{"formula": "AgF2", "sg": "Cmce", "xc": "r2SCAN meta-GGA", "shear modulus of elasticity [GPa]": 20.1, "modulus of elasticity in tension [GPa]": 53.6, "Poisson's ratio ν": 0.33, "calculated density [g cm⁻³]": 5.79, "bulk modulus B [GPa]": 49.6, "universal elastic anisotropy index": 4.3, "measured": "AgF2 (Pbca): density 5.942 g/cm³ (293 K)"}
{"formula": "Au1 Pd4 Sn1", "sg": "#12", "case": "Mössbauer signal from 119Sn nuclei", "xc": "r2SCAN meta-GGA", "Sn Mössbauer shift δ (w.r.t. CaSnO3 or SnO2) [mm/s]": 1.51, "Sn quadrupole splitting [mm/s]": -0.60, "principal EFG component Vzz at the Sn site [×10²¹ V/m²]": 7.15, "Sn-site field-gradient asymmetry parameter": 0.33}
{"formula": "Gd1 N1", "sg": "#225", "xc": "r2SCAN meta-GGA", "Gd 5d projected DOS at the Fermi level (states/eV per Gd atom)": 0.016, "Gd 4f projected DOS at the Fermi level (states/eV per Gd atom)": 0.003, "N 2p projected DOS at the Fermi level (states/eV per N atom)": 0.038}
{"formula": "Na4FePtO6", "sg": "C2", "xc": "HSE06 hybrid DFT", "computed min. direct gap [eV]": 0.56}
{"formula": "Ca2Rh2In", "sg": "Immm", "xc": "r2SCAN meta-GGA", "number of 4d electrons per rhodium atom in filled states": 8.7, "normalized first moment of the occupied Rh 4d projected density of states about EF [eV]": -1.95, "number of 5s electrons per indium atom in filled states": 1.4, "normalized first moment of the occupied In 5s projected density of states about EF [eV]": -5.89, "number of 5p electrons per indium atom in filled states": 2.3, "normalized first moment of the occupied In 5p projected density of states about EF [eV]": -2.58}
{"formula": "Cu1 Hf1 Ni2", "sg": "#59", "xc": "r2SCAN meta-GGA", "formation energy per atom [eV atom⁻¹]": -0.35}
{"formula": "Co1 Na4 O3", "sg": "#9", "xc": "r2SCAN+U", "electron band mass [m_e]": 0.59}
{"formula": "Ir3 Ru1 Y4", "sg": "#139", "xc": "r2SCAN meta-GGA", "interband ε2 at 3 eV": 7.9, "interband ε2 at 5 eV": 12}
{"formula": "B2 Ir2 Mg1", "sg": "#139", "xc": "r2SCAN meta-GGA", "mean Bader charge on magnesium atoms [e]": 1.67, "mean Bader charge on iridium atoms [e]": -0.89, "mean Bader charge on boron atoms [e]": 0.05}
{"formula": "Ga1 Li1 O8 V4", "sg": "#82", "xc": "r2SCAN+U", "E above hull [meV/atom]": 3, "calculated density [g cm⁻³]": 4.68}
{"formula": "Ga6 Hf1 Zn1", "sg": "#123", "xc": "r2SCAN meta-GGA", "plasma frequency [eV]": 5.86, "Fermi velocity vF (rms) [×10⁵ m/s]": 8.07, "product of resistivity and mean free path [×10⁻¹⁶ Ω m²]": 12.3, "lowest plasma frequency ωp [eV]": 5.51, "maximum plasma frequency [eV]": 6.50, "best-axis ρλ [×10⁻¹⁶ Ω m²]": 10.2}
{"formula": "BaGa2As2", "sg": "P2/m", "xc": "r2SCAN+SOC", "r2SCAN-calculated gap including spin-orbit effects [eV]": 0.31}
{"formula": "Al1 Pd2 Y6", "sg": "#71", "xc": "r2SCAN meta-GGA", "width of the hyperbolic region [eV]": 0.00, "average interband ε₂ between 800 and 2500 nm": 39}
{"formula": "Ag3 Bi2 Cs1 K2", "sg": "#166", "xc": "r2SCAN+SOC", "valence-band spin-splitting energy [meV]": 0.00, "spin-splitting parameter α of the valence band [eV Å]": 0.00, "SOC-induced conduction-band spin splitting [meV]": 0.00, "CB spin-splitting coefficient α [eV Å]": 0.00}
{"formula": "Mg8 Pd2 Zn1", "sg": "#8", "xc": "r2SCAN meta-GGA", "mean atomic volume [Å^3/atom]": 19.0}
{"formula": "Al4 Ba1 Co1", "sg": "#51", "xc": "r2SCAN meta-GGA", "number of 5p electrons per barium atom in filled states": 5.9, "normalized first moment of the occupied Ba 5p projected density of states about EF [eV]": -13.56, "number of 3d electrons per cobalt atom in filled states": 8.1, "normalized first moment of the occupied Co 3d projected density of states about EF [eV]": -1.62, "number of 3p electrons per aluminum atom in filled states": 2.3, "normalized first moment of the occupied Al 3p projected density of states about EF [eV]": -3.06}